Computed values

We ran DFT-HSE06 on a Si vacancy near the interface of SiO2 on relaxed Si0.5Ge0.5(001) (8.9 Å into the Si0.5Ge0.5 from interface 2, at a site bonded to 2 Ge + 2 Si) (remark: one site in one model; this method missed its lab check) and found that its Fermi contact coupling of 29Si at the atom carrying the most spin, charge state -3 is -411.8 MHz. When a random distribution of Ru on the Mo sublattice of Mo (space group Im-3m, cubic) (3.0 defects per 100 lattice sites) is calculated with DFT-PBEsol, the density is 10.5 g/cc and the ΔV/V0 vs. the defect-free crystal with equal site count (uncertainty ≥ 0.5 percentage points) is -0.3 %. When NH3 adsorbed on Al/Cu-terminated θ-CuAl2(101) is calculated with optB88-vdW//rev-vdW-DF2 (remark: the same calculation in rev-vdW-DF2 missed its lab check on binding energies), the adsorption free energy in the harmonic approximation at 200 °C and 10 Pa is 0.30 eV, the adsorption free energy in the harmonic approximation at 300 °C and 10 Pa is 0.52 eV and the adsorption free energy in the harmonic approximation at 400 °C and 10 Pa is 0.74 eV. When the gas-phase ligand exchange Ir(acac)(cod) + SiH(CH3)3 → IrH(cod) + Si(CH3)3(OC(CH3)(CHC(CH3)(O))) (acac: acetylacetonate, cod: 1,5-cyclooctadiene) is calculated with transition-state theory with Eckart tunneling on ωB97M-V//ωB97X-D3(BJ) (remark: not checked against measurements; one step's saddle wasn't found in DFT), the log10 of the fraction of collisions leading to reaction at 100 °C (high-pressure limit) is -19.3, the log10 of the fraction of collisions leading to reaction at 200 °C (high-pressure limit) is -16.7, the log10 of the fraction of collisions leading to reaction at 300 °C (high-pressure limit) is -14.9 and the log10 of the fraction of collisions leading to reaction at 400 °C (high-pressure limit) is -13.7. When CoFe (space group Pm-3m, cubic) (under [100] uniaxial tensile stress) is calculated with RPBE, the true stress at 13.2% elongation is 12.0 GPa and the true stress at 15% elongation is 11.6 GPa. We ran DFT-r2SCAN on the vacancy–Ba complex (Va_{O}–Ba_{Hf}) in monoclinic HfO2 (charge -2, on the O site with 3 Hf at 2.04 to 2.14 Å, atom: O with 2 Hf at 1.94 to 2.04 Å and 1 Ba at 2.39 Å, 2.4 Å from the defect) (remark: the vacancy's electrons may be shared out unevenly) and found that its ground-state partial charge on oxygen from Bader analysis is -1.28 e and its change in O Bader charge relative to the perfect crystal is 0.01 e. When interstitial O in ZrB2 (space group P6/mmm) (most stable site, O taken from H2O with release of H2) is calculated with PBEsol on rescaled r2SCAN geometries (remark: not checked against measurements), the solution energy without ZPE correction is 4.00 eV and the solution energy E_sol with r²SCAN ZPE is 3.83 eV. When SiH3CH3* → SiH2CH3* + H* on δ-Ni2Si(100) (b < a < c), Ni-terminated, 5.7 Cl nm⁻² precoverage (surface cell area 1.05 nm²) is calculated with rev-vdW-DF2 (remark: this method missed its lab check on clean surfaces' barriers; the layer rearranges into a higher form than its reference, and a lower one may exist; the saddle is mainly another motion than the bond's breaking), the reverse barrier referenced to the products adsorbed separately is 0.52 eV. When outward hydrogen transport at the (0001)-oriented titanium surface (hydrogen at 1.9 atoms/nm², resurfacing from the most favorable site at most 2.15 Å deep to the most favorable surface site, quantum tunneling not included) is calculated with r2SCAN+rVV10 + harmonic transition-state theory on rescaled rev-vdW-DF2 geometries and vibrations (remark: the same calculation in rev-vdW-DF2 missed its lab check; magnetic, but relaxed without spin), the log10 k (k in s⁻¹) at 200 °C is 8.9, the log10 k (k in s⁻¹) at 300 °C is 9.7 and the log10 k (k in s⁻¹) at 400 °C is 10.2. When interstitial Cu near the interface of amorphous Al2O3 on amorphous InGaZn4O7 (1.8 Å into the amorphous Al2O3 from interface 1, bonded to 4 O at charge +3, bonded to 4 O at charge +1) is calculated with DFT-HSE06 (remark: one site in one model; the glass itself may hold the carrier; not converged with the cell's size; this method missed its lab check; includes rebonding), the Franck–Condon (vertical) transition level from charge +3 to +2, above Ev of a-InGaZn4O7 is 1.55 eV, the E(q = +2, geometry of q = +3) − E(q = +2, relaxed geometry) is 1.32 eV and the ΔQ (+3/+2) is 5.4 amu^½ Å. We ran r2SCAN with HSE06 band edges on Cl at an interstitial site (Cl_{i}) in InAl3P4 (space group P-43m, cubic) (alloy with an ordered atomic arrangement) (remark: a lower state may be missing; a further charge may be stable) and found that its lowest charge state that is stable is -1 e. We ran PBEsol on r2SCAN geometries on the recoil ejection of Ru from the surface of initially bare Ru(0001), then modified (added O: 4.0 per nm²) (kick along the outward normal to the Ru atom, which has 9 Ru-Ru and 1 Ru-O bonds to the surface and lies 1.13 Å below the highest atom, 0.76 nm² cell at 0 K) (remark: the same calculation in r2SCAN missed its lab check on differences between elements' cohesive energies) and found that its rigid dissociation energy for loss of neutral Ru (no atoms relaxed) is 10.36 eV.